Computed values

With DFT-r2SCAN, we obtain for Ga2SrSi2O8 feldspar a static dielectric constant ε0 of 8.1. Calculations on Sr3Y(BO3)3 (space group R-3) with DFT-r2SCAN yield a static dielectric constant ε0 of 11.2. With DFT-r2SCAN, we obtain for ZnCdMg2S4 (space group I-42m) a static dielectric constant ε0 of 7.5. With r2SCAN+U+rVV10 and HSE06, we obtain for CrH2P3O10·2H2O (space group P2/c) a static dielectric constant ε0 of 5.6. With DFT-r2SCAN, we obtain for tristrontium tungstate (Sr3WO6) (space group C2/m) a static dielectric constant ε0 of 28.4. With r2SCAN and r2SCAN+rVV10, we obtain for TiPb15O17 (space group Pmm2) a static dielectric constant ε0 of 18.2. With r2SCAN+U, we obtain for TiGa2F8 (space group C2/m) a static dielectric constant ε0 of 13.0. With r2SCAN and r2SCAN+rVV10, we obtain for La2CaTe4 (space group I-42d) a static dielectric constant ε0 of 21.4.